{"compound": "Mo2OsTe4", "space_group": "P-1", "method": "r²SCAN", "CBM effective mass [m_0]": 0.75}
{"compound": "C10H6S2", "space_group": "P-1", "method": "HSE06+D3", "CBM effective mass [m_0]": 1.53}
{"compound": "Ga2SiO5", "space_group": "Pnma", "system": "pressurized to 3 GPa", "method": "r²SCAN", "CBM effective mass [m_0]": 0.36}
{"compound": "layered perovskite Sr2Nb2O7", "space_group": "Cmc21", "system": "uniaxial [001] strain of -0.8%", "method": "GGA-PBEsol", "CBM effective mass [m_0]": 0.86}
{"compound": "C2H6N4Se2", "space_group": "P21/c", "system": "biaxial ε∥ = +1.5%, (001) plane", "method": "DFT-LDA", "CBM effective mass [m_0]": 3.02}
{"compound": "Ba2PbBr3I3", "space_group": "P3", "method": "r²SCAN", "CBM effective mass [m_0]": 1.10}
{"compound": "Sr3Sc4O9", "space_group": "R3", "method": "r²SCAN", "CBM effective mass [m_0]": 0.91}
{"compound": "Sb8Se5STe6", "space_group": "Cm", "method": "rev-vdW-DF2", "remark": "doubtful: the gap is so narrow that the bands may be inverted", "CBM effective mass [m_0]": 0.13}
{"compound": "tetragonal CaTiO3", "space_group": "I4/mcm", "system": "-2.25% uniaxial strain along [001], other dimensions held", "method": "SCAN", "remark": "doubtful", "CBM effective mass [m_0]": 0.79}
{"compound": "Y2O2Te", "space_group": "I4/mmm", "method": "vdW-DF-cx", "CBM effective mass [m_0]": 2.00}
{"compound": "AgC2N3", "space_group": "Cmcm", "system": "ε = +2% along [001], all other strain components zero", "method": "HSE", "CBM effective mass [m_0]": 0.43}
{"compound": "Ag2ZnSiSe2Te2", "space_group": "C2", "system": "with the lattice vectors of Ag2CdSiSe2Te2", "method": "r²SCAN", "CBM effective mass [m_0]": 0.09}
{"compound": "Ga2Al4P3Sb3", "space_group": "P-4m2", "system": "biaxial ε∥ = -1.2%, (001) plane", "method": "HSE", "remark": "doubtful", "CBM effective mass [m_0]": 0.19}
{"compound": "CsScS2", "space_group": "P63/mmc", "method": "DFT-LDA", "CBM effective mass [m_0]": 0.49}
{"compound": "Li4Sr4Bi3Sb", "space_group": "I4mm", "system": "+1.5% uniaxial strain along [100]", "method": "BLYP+D3(BJ)", "CBM effective mass [m_0]": 0.50}
{"compound": "orthorhombic CsPbBr3", "system": "biaxial ε∥ = -1.5%, (010) plane", "method": "WC", "CBM effective mass [m_0]": 0.68}